Computed values

When BaNi4O8 [R-3m] is calculated with r2SCAN, the N(E) within ~0.4 eV of E_F is 0.491 states/eV per atom, the spin polarization near the Fermi level is 85.55 % and the maximum site-projected spin moment is 1.079 μ_B.